{"formula": "α-NiMoO4", "sg": "C2/m", "xc": "HSE06", "formation energy [eV per atom]": -1.82, "experiment": "formation enthalpy = -251.3 kcal/mol (298 K)"}